Simulation summary

Compound & Space group & Functional & Lowest optical phonon at the zone centre (negative if imaginary) [cm⁻¹] \\
\hline
FePd & P-6m2 & EAM (force field) & 103.8 \\